Calculated properties

DFT-r2SCAN run on Co4AlSe8 (F-43m) finished: energy of formation = -0.42 eV per atom
DFT-r2SCAN run on Gd4Ga2O9 (P21/c) finished: energy of formation = -3.19 eV per atom
DFT-r2SCAN run on K2BiWO4(PO4) (Ibca) finished: energy of formation = -2.26 eV per atom
r2SCAN+rVV10 run on C4H2CsN3O4 (P21/c) finished: energy of formation = -0.75 eV per atom
DFT-r2SCAN run on Sc2ZrIr2 (P-3m1) finished: energy of formation = -0.91 eV per atom
DFT-r2SCAN run on LaPd2Bi (Pmmn) finished: energy of formation = -0.81 eV per atom
DFT-r2SCAN run on Hf4W2Al3C3 (C2/c) finished: energy of formation = -0.60 eV per atom
r2SCAN+rVV10 run on C24H20CuN14O6 (P-1) finished: energy of formation = -0.02 eV per atom